Simulation summary

| Formula | System | Theory | Remark | Result |
|---|---|---|---|---|
| atomic B on the Cu(100) surface | 1.7 B atoms/nm², most stable site | rev-vdW-DF2 | - | largest host-lattice atomic displacement u_max 0.14 Å; elastic energy of the host crystal 0.17 eV |
| atomic C on the Al-terminated γ-TiAl(110) surface | indices of the four-atom cell, 1.5 C atoms/nm², most stable site | rev-vdW-DF2 | - | largest host-lattice atomic displacement u_max 0.11 Å; elastic energy of the host crystal 0.14 eV |
| atomic H on the W(110) surface | the most weakly bound atom of an adsorbed layer of 10.5 H atoms/nm² (6 per cell), with the others left on the surface, most stable site | rev-vdW-DF2 | - | maximum host-atom displacement induced by all H atoms in the cell 0.07 Å; host-lattice strain energy per cell due to all H atoms 0.08 eV |
| transition state for diffusion of H into the TiN(100) surface | 1.4 H/nm², most stable subsurface site at depth ≤ 2.15 Å ↔ most stable site at depth 2.15–4.3 Å | rev-vdW-DF2 | - | largest host-lattice atomic displacement u_max 0.22 Å; elastic energy of the host crystal 0.75 eV |
| transition state for F penetration into the Si-terminated IrSi(011) surface | axes b < a < c, the most weakly bound atom of an adsorbed layer of 5.1 F atoms/nm² (4 per cell), with the others left on the surface, between its most stable site up to 2.15 Å deep and that 2.15 to 4.3 Å deep | rev-vdW-DF2 | a whole plane shifted sideways, so it may depend on the slab's size | maximum host-atom displacement induced by all F atoms in the cell 0.83 Å; host-lattice strain energy per cell due to all F atoms 3.18 eV |